First-principles data

Compound & Symmetry & Functional & Result \\
\hline
TiYCsS$_4$ & P2$_1$/m & r2SCAN+rVV10 & volume 28.0 Å³ per atom \\
C$_5$H$_4$CaN$_2$O$_5$ & P2$_1$/c & r2SCAN + SOC & valence spin splitting 0.00 meV; valence spin splitting coefficient α 0.00 eV Å; conduction spin splitting 0.00 meV; conduction spin splitting coefficient α 0.00 eV Å \\
S$_4$Br$_2$O$_{15}$ & P1 & r2SCAN+rVV10 & distance to the next valence band 0.18 eV \\
C$_{12}$H$_{17}$N$_3$O$_3$ & P$\bar{1}$ & r2SCAN+rVV10 & distance to the next valence band 0.00 eV \\
GaAg$_2$Mg & P6$_3$/mmc & DFT-r2SCAN & interband ε2 (0.5 eV) 51; interband ε2 (0.75 eV) 34; interband ε2 (1 eV) 17; interband ε2 (1.25 eV) 13; interband ε2 (1.5 eV) 17; interband ε2 (2 eV) 20 \\
ReRb$_2$O$_2$F$_4$ & C2/m & DFT-r2SCAN & electron density of states mass 36 m_e; effective density of conduction states at 300 K 5.4e+21 per cm³; distance to the next conduction band of its spin 0.54 eV; hole density of states mass 32 m_e; effective density of valence states at 300 K 4.6e+21 per cm³; distance to the next valence band of its spin 1.59 eV \\
K$_2$CsAsF$_6$ & P2$_1$/c & DFT-r2SCAN & electron density of states mass 4.3 m_e; effective density of conduction states at 300 K 2.3e+20 per cm³; distance to the next conduction band 0.00 eV; hole mass 7.8 m_e; hole density of states mass 13 m_e; effective density of valence states at 300 K 1.2e+21 per cm³ \\
barium nickel vanadate & R$\bar{3}$ & r2SCAN+U & mean Bader charge (Ba) 1.68 e; mean Bader charge (Ni) 1.39 e; mean Bader charge (V) 2.24 e; mean Bader charge (O) -1.12 e \\
Na$_4$Cu(P$_3$O$_9$)$_2$·4H$_2$O & P$\bar{1}$ & r2SCAN+U & formation energy -2.00 eV per atom \\
CoNi$_2$K$_2$O$_6$ & C2/m & r2SCAN+U & magnetic moment 0.00 μB per atom \\
Zn$_6$Ni$_6$Zr & Immm & DFT-r2SCAN & states at the Fermi level per eV per atom of its element (Zr 4d) 0.93; states at the Fermi level per eV per atom of its element (Ni 3d) 0.50; states at the Fermi level per eV per atom of its element (Zn 3d) 0.013 \\
Pd$_2$Zr$_3$ & P4/mbm & DFT-r2SCAN & permittivity at 633 nm (ε1) -7.0; permittivity at 633 nm (ε2) 21 \\